Simulation summary

Crystal; Symmetry; System; Functional; Remark; ω_max(Γ) [cm⁻¹]
Ti3Ir2NiGa2Al; Amm2; -; SevenNet-0 (machine-learned potential); without LO-TO splitting; 275
titanium molybdenum zirconium nitride (Ti2MoZr6N3); C2/m; -; PET-MAD-S 1.6 (machine-learned potential); without LO-TO splitting; 689
Fe2IrZn intermetallic; P4/mmm; -; SevenNet-0 (machine-learned potential); without LO-TO splitting; 202
niobium vanadium boride (NbV2B6); P6/mmm; -; DFT (PBEsol); without LO-TO splitting; 992
C54 TiGe2; Fddd; -1% biaxial strain in the (100) plane; DFT (PBEsol); without LO-TO splitting; 332
AlGaNP; P1; ε = +2.25% along [100], all other strain components zero; DFT (PBEsol); without LO-TO splitting; 648
Cu2HgSiSSe3; Cm; -; PET-OMAD-S (machine-learned potential); without LO-TO splitting; 455
LiTaOsPb intermetallic; F-43m; -; DFT (PBEsol); without LO-TO splitting; 386
ordered GeS0.8Te0.2; R-3m; -; PET-OMat-S (machine-learned potential); without LO-TO splitting; 248
ordered NaMgP0.5As0.5; P4mm; -; DFT (PBEsol); without LO-TO splitting; 338
Nb4WCN4; P-6m2; -; DFT (PBEsol); without LO-TO splitting; 690
MgCdHg2S4; I-42m; -; DFT (PBEsol); without LO-TO splitting; 333